Calculated properties

Formula; Space group; System; Functional; Remark; Total magnetization of the cell [μ_B]; Maximum atom-resolved spin moment [μ_B]
Ta2BaO6; P4/mmm; neutral O vacancy (V_{O}) (4-fold site), cell size N_atoms = 36; AM05; doubtful: the moment doesn't fit the electron count, so bands are partly filled on this k-mesh; 1.343; 0.221
Mg3CdS4; P-43m; Tl substituting for Cd, 1 in 8; r2SCAN+D3(BJ)-ATM; -; 1; 0.220